DFT results

At the GGA-PBEsol level, Au2Cr2O7 (space group #12) (keeping the Ag2Cr2O7 lattice) (remark: doubtful: the gap is so narrow that the bands may be crossed or inverted) shows a calculated minimum vertical band gap of 0.396 eV.